Q: What does PET-MAD-S 1.6 (machine-learned potential) give for CuFPSn in P4/mmm, tetragonal?
A: The Hill-averaged shear modulus GH is 35.17 GPa, the aggregate Young's modulus Y (VRH) is 90.92 GPa, the C11 is 98.14 GPa, the C12 is 38.32 GPa, the C13 is 34.80 GPa and the C33 is 320.1 GPa.

Q: What does PBE give for neutral Cu at an interstitial site (Cu(i)) in Ge5Si7 in Cm, monoclinic (24-atom cell)?
A: The calculated highest occupied to lowest unoccupied eigenvalue gap is 0.000 eV.

Task: estimate the PBE+D3(BJ) result for an ultrathin sheet of AsBi4ClTe4 in C2/m, monoclinic (2 layers).
Answer: ionization potential (IP) 4.7 eV

Task: estimate the r²SCAN+rVV10 result for bcc Fe in Im-3m.
Answer: near-Fermi-level density of states (DOS, window half-width ≈ 0.2 eV) 0.724 states/eV per atom, mean Fermi velocity ⟨vF⟩ 4.434 10⁵ m/s, spin polarization ratio near the Fermi energy -66.37 % and maximum site-projected spin moment 2.646 μB
Measurements on it find an ordered moment of 2.22 μB (bcc, for Fe, polarised neutron diffraction).